lutetium iridium oxide (LuIrO₄) in Cmc2₁ by r²SCAN -> V/N 12 Å^3/atom
chalcopyrite InAlAs₂ in I-42d by r²SCAN -> heat of formation -0.5 eV/atom
Rb₃Y₂(AsO₄)₃ in Ia-3d by DD-RSH-CAM with r2SCAN's spin-orbit coupling -> calculated band gap E_g 7.5 eV
Cu-Ga compound Cu₂Ga in P6₃/mmc, no spin by r²SCAN -> D_calc 8.67 g/cm³, cohesive energy per atom 3.62 eV/atom, DOS at E_F 0.179 per eV per atom